First-principles data

Task: estimate the HSE06@PBE result for Hg2Mg5ZnS4Se4 (P1, No. 1).
Answer: calculated Eg 2.28 eV

Task: estimate the DFT-PBE result for a sheet of GeSe.
Answer: calculated Eg 1.17 eV